Formula & Symmetry & Functional & Remark & Formation energy from the elements [eV/atom] \\
\hline
HfCu2 & I4/mmm, tetragonal & HSE06 & doubtful: it includes the strain energy of another functional's geometry & -0.09 \\